Computed values

r2SCAN+rVV10 with HSE06 band edges gives the Ru interstitial (Ru<sub>i</sub>) in Al<sub>4</sub>Sb<sub>3</sub>As [P-43m] (an ordered alloy, in the growth that favours it most, with chemical potentials relative to the elements of -1.3 eV for Ru) (remark: a lower state may be missing; not checked against measurements) a formation energy with Fermi level at valence band top (charge +2) of 1.97 eV, a formation energy with Fermi level at valence band top (charge +1) of 2.41 eV, a formation energy with Fermi level at valence band top (charge 0) of 3.15 eV, a formation energy with Fermi level at valence band top (charge -1) of 4.54 eV and a formation energy with Fermi level in mid gap of 3.13 eV.
ωB97M-V/SMD//B3LYP-D4 predicts that the first intermediate in the aqueous cleavage of the Si-N bond of Si(SiH3)2(NH2)-NHSiH3 (a cluster model of silicon-rich nitride) by water (3 further explicit waters, in pure water, associative path; at this point: adduct) has a Si-N Wiberg bond order (bond to the leaving group) of 0.76, an intrinsic atomic orbital charge on the central Si of 0.96 e, an intrinsic atomic orbital charge on the leaving N of -1.13 e and a Si-O Wiberg bond order (new bond) of 0.53.
harmonic transition-state theory on RPBE//rev-vdW-DF2 predicts that the reaction Si2H6* → 2 SiH3* on Ni/Si-terminated NiSi(111) precovered with 1.3 iPr-amd per nm² (1.54 nm² cell, iPr-amd: N,N'-diisopropylacetamidinate) has a log10 of the backward rate constant in s⁻¹ (300 °C, per site at unit coverages) of -4.7.
RPBE predicts that a S monomer on Au(100) (remark: the same calculation in r2SCAN+rVV10 missed its lab check on barriers) has a hopping diffusion barrier in the easiest direction of 0.345 eV.
rev-vdW-DF2 predicts that HCOOH* dissociation to HCOO* and H* on the Ir(211) surface at a Cp precoverage of 1.6 nm⁻² (1.82 nm² cell) has a O-H distance in the transition state (breaking bond) of 1.33 Å, a magnitude of the transition state's imaginary frequency (rigid slab) of 664 cm-1, a net Bader charge on the adsorbate in the transition state of -0.25 e and a zero-point correction to the forward barrier of -0.17 eV.
DFT-HSE06 predicts that a Si dangling bond (backed by one Ge, one O and one Si) with Sb in place of the Si near the interface of HfO2/SiO2 on Si0.5Ge0.5(001) strained to Si (0.6 Å into the Si0.5Ge0.5 from interface 1, the upper (001) face of Si0.5Ge0.5 against SiO2) (remark: one site in one model; this method missed its lab check) has an isotropic Sb-121 hyperfine coupling of the atom with the most spin (charge state -1) of 28.8 MHz.
ωB97X-D3(BJ) gives the transition state of the gas-phase ligand exchange Ni(Me-amd)2 + AlH3 → NiH(Me-amd) + AlH2(Me-amd) (singlet path, step 1 of 2; Me-amd: N,N'-dimethylacetamidinate) (remark: spin-contaminated) a Al-N distance (bond that the reaction forms) of 1.96 Å and a Al-N Mayer bond order (bond that the reaction forms) of 0.61.
optB88-vdW on rev-vdW-DF2 geometries predicts that an ordered monolayer of the carboxylic acid C8H8O2 (R-COOH → RCOO* + H*, R = benzyl, H* on a surface anion) on bare Cu2O(111) (3.23 molecules per nm², 1 per cell) (remark: not checked against measurements; a non-stoichiometric surface may be more stable; protons moved, so the layer isn't quite the equation's product; includes a rearrangement of the surface) has a reaction energy per molecule (from the uncoated surface and the gas, negative if favourable) of -2.09 eV.
LDA on r2SCAN+rVV10 geometries gives a wurtzite-phase AlN(0001) layer between two platinum (111) contacts held at the same potential (8 cation planes thick, fcc Pt strained to fit the film, abrupt single-domain model, with 2/3 N added for each outermost cation at its top interface, polarized toward the top interface) (remark: not checked against measurements; an electrode reconstructed; an electrode reconstructed in the reference capacitor) a shift of the top interface's electron barrier from the stoichiometric interface's of -0.14 eV.
HSE06 on r2SCAN+rVV10 geometries gives wurtzite-type GaN with iron substituted on 4.17% of the cation sites (stress-free, one quasi-random Ga46Fe2N48 cell) (remark: this method missed its lab check) a computed band gap (counting any defect levels) of 3.1 eV.
DFT-HSE06 gives Sb on Ga's site in zinc-blende GaP [F-43m] (net spin 1 μB at charge +1 and 0 μB at charge 0) (remark: such values missed their lab check) a relaxation energy (charge +1, from the geometry of charge 0) of 0.32 eV, a Huang Rhys factor (charge +1, from the geometry of charge 0) of 35, an effective phonon energy (charge +1, along the +1/0 configuration coordinate) of 9 meV, a relaxation energy (charge 0, from the geometry of charge +1) of 0.25 eV, a Huang Rhys factor (charge 0, from the geometry of charge +1) of 19 and an effective phonon energy (charge 0, along the +1/0 configuration coordinate) of 12 meV.
r2SCAN+rVV10 predicts that the band of the rock of CH3 bonded to Si (mixed with the antisymmetric Si-C stretch of CH3 bonded to Si; the 2nd highest in wavenumber of 3 such; 2 modes per cell) at the reacting site after the step SiMe3(NMe2) → SiMe3* + NMe2* on W(110)-(2×1)-O with O in threefold hollows at half-monolayer coverage (1.1 nm² cell) (remark: such values missed their lab check in r2SCAN+rVV10; the product may have lower forms) has a harmonic wavenumber of the band's lowest mode of 757 cm-1 and a harmonic wavenumber of the band's highest mode of 767 cm-1.
LAK on r2SCAN geometries predicts that cubic ZnS (F-43m) with Al on 6.25% of the Zn sites (1.6×10²¹ cm⁻³) (periodic array of neutral dopants, at the undoped r2SCAN lattice, no spin-orbit coupling) (remark: the same calculation in HSE06 missed its lab check; the Fermi level is uncertain; the sampled k-points may miss some valleys) has a Fermi level above the valence band edge of 4.295 eV and a rise of the absorption edge of 1.253 eV.
DLPNO-CCSD(T)/CBS//B3LYP-D4 plus ωB97M-V/SMD solvation with no outer waters gives the aqueous ligand exchange reaction [WO<sub>3</sub>(C<sub>2</sub>H<sub>4</sub>NO<sub>2</sub>)(OH)]²⁻ + C<sub>2</sub>H<sub>5</sub>NO<sub>2</sub> → [WO<sub>3</sub>(C<sub>2</sub>H<sub>4</sub>NO<sub>2</sub>)<sub>2</sub>]²⁻ + H<sub>2</sub>O (ligand, in any protonation state: glycinate) (remark: not checked against measurements, and ωB97M-V/SMD's mean absolute error on binding constants is 9.3 log units) a log10 of the equilibrium constant at 25 °C of 4.0.
rev-vdW-DF2 gives adsorbed CH<sub>3</sub>CHCHN(CH<sub>3</sub>)CH<sub>3</sub> on θ-CuAl<sub>2</sub>(101) with mixed Al/Cu termination a zero-point energy change on adsorption of 0.05 eV, a net Bader charge on the adsorbate of -0.10 e, a work function change on adsorption (one adsorbate per 1.41 nm²) of -0.91 eV and a highest harmonic wavenumber of the adsorbate of 3077 cm-1.
LAK on r2SCAN geometries predicts that an O atom (bonded to 2 In and 2 Zn; 3.07 Å from the defect) at an O vacancy holding one H (charge +1; as H on metal; the missing O was bonded to 3 In and 1 Zn; nearest metals In at 2.0 Å, Zn at 2.0 Å, In at 2.3 Å, In at 2.4 Å and Ga at 3.2 Å) in amorphous In-Ga-Zn-O (In:Ga:Zn = 2:1:1) (remark: such values missed their lab check; a learned potential made the glass) has a quadrupole coupling C_Q of ¹⁷O of 2.23 MHz.
DFT-r2SCAN gives a Ga atom (bonded to 5 O; 3.85 Å from the defect) at interstitial H (charge -1; as H on metal; nearest metals Zn at 1.6 Å, Zn at 1.7 Å, Ga at 3.2 Å, Ga at 3.2 Å and Ga at 3.5 Å) in amorphous oxide of Ga and Zn in the atomic ratio 1:1 (remark: not checked against measurements; a learned potential made the glass; usually not the lowest form at this charge; includes a lasting rearrangement of the glass; without the cell's charged background, about 0.2 eV higher per unit of positive charge; with the core hole its sign may differ) an initial-state Ga 1s binding-energy shift (relative to its element's mean in the defect-free film) of 0.18 eV and an initial-state Ga 1s binding-energy shift (relative to the same atom without the defect) of 0.03 eV.
r2SCAN+rVV10 predicts that tetragonal (P42/nmc) Hf0.5Zr0.5O2 with Tm on 12.5% of the cation sites and compensating vacancies on 3.12% of the O sites (stress-free, one quasi-random Hf14Zr14Tm4O62 cell) (remark: the tetragonal cell is distorted, and is tetragonal only on average) has a density of 8.447 g/cm³ and an effective polar phonon frequency of 245 cm-1.
ωB97M-V/SMD//B3LYP-D4 gives the aqueous cleavage of the Sn-O bond of Sn(OH)3-OIn(OH)2(H2O) (a cluster model of an oxide of In, Ga, Zn or Sn, such as IGZO or ITO) by oxalic acid (3 further explicit waters, etchant at 1 mol/L, a path on which the metal first binds the new group) (remark: this method missed its lab check; includes the metal's uptake of water; the metal may hold too few waters; forms with a further bridge, which can be much lower, were left out) a Gibbs energy of the reactant complex relative to the separated reactants (25 °C) of -50.2 kJ/mol, a Gibbs energy of the first transition state relative to the separated reactants (Sn-O forms, 25 °C) of -43.0 kJ/mol, a Gibbs energy of the intermediate relative to the separated reactants (with the bond whole and a new group other than water on the metal, 25 °C) of -108.4 kJ/mol, a Gibbs energy of the second transition state relative to the separated reactants (Sn-O breaks and H transfer, 25 °C) of -38.7 kJ/mol and a Gibbs energy of the product complex relative to the separated reactants (25 °C) of -96.5 kJ/mol.
HSE06 on r2SCAN geometries gives a Ga atom (bonded to 4 O; 3.53 Å from the defect) at interstitial H (charge -1; as a hydroxyl; nearest metals Ga at 2.3 Å, Zn at 2.4 Å, Ga at 2.6 Å, Ga at 2.7 Å and Zn at 2.8 Å) in amorphous oxide of Ga and Zn in the atomic ratio 1:2 (remark: such values missed their lab check; a learned potential made the glass; it may ionize in a larger cell; metals trap two of the electrons, and in HSE06 such forms are almost never as stable as charge +1; the sign means little, as η is near 1) a quadrupole coupling C_Q of ⁷¹Ga of -17.5 MHz.
DD-RSH-CAM predicts that the C interstitial (C<sub>i</sub>) in MgZn<sub>3</sub>Se<sub>4</sub> [P-43m] (an ordered alloy) (remark: a lower state may be missing; this method missed its lab check on levels) has a zero phonon line (electron capture at charge +1) of 1.72 eV and a relaxation energy (electron capture at charge +1) of 2.20 eV.
harmonic transition-state theory on rev-vdW-DF2 predicts that Hf(NH)Cl<sub>2</sub>* → Hf(HCl)NCl* on Hf/N-terminated HfN(100) (remark: this method missed its lab check on barriers) has a log10 of the forward rate constant in s⁻¹ (200 °C) of -18.3, a log10 of the forward rate constant in s⁻¹ (300 °C) of -12.7, a log10 of the forward rate constant in s⁻¹ (400 °C) of -8.7 and a log10 of the backward rate constant in s⁻¹ (300 °C) of 11.2.
HSE06 ΔSCF on r2SCAN+rVV10 geometries gives a surface O atom (bonded to 2 Zr, and to C of the adsorbate; 0.6 Å below the adsorbate-free surface's top heavy atom) beside intact adsorbed CF3COOH on hydroxylated monoclinic ZrO<sub>2</sub>(-111) surface (4.5 bridging OH/nm²) (coverage 0.75 per nm²) (remark: its lab check passed, but had no case like this; at best metastable, as a reacted form is lower; a bond of the surface opens) a core-level O 1s binding energy (from the vacuum level of the adsorbate-free surface, calibrated to one measured line) of 536.45 eV and a core-level O 1s binding-energy shift (relative to the substrate's own line) of 1.82 eV.
RPBE//rev-vdW-DF2 gives the reaction Al(N(CH3)2)2F* → Al(N(CH3)2)F* + N(CH3)2* on Al-terminated D023-ZrAl3(110) an activation barrier from the adsorbed reactant of 0.77 eV and an energy of the transition state relative to the gas-phase reactant of -0.93 eV.